Calculated properties

When Pd substituting for Al in Fe3Al (Fm-3m) (1 in 8) is calculated with PBEsol, the cell parameter a is 5.680 Å, the mean distance between the dopant and its 8 nearest neighbours is 2.490 Å and the relative change in volume per atom is 1.066 %.

We ran r²SCAN on silicon incorporated on the indium sublattice in ordered LaAg₂In₀.₅Ga₁.₅ (P-4m2, No. 115) (1 in every 4 substituted) and found that its cell parameter a is 4.443 Å, its c-axis lattice parameter is 10.97 Å, its mean distance between the dopant and its 4 nearest neighbours is 2.554 Å and its relative change in volume per atom is -1.306 %.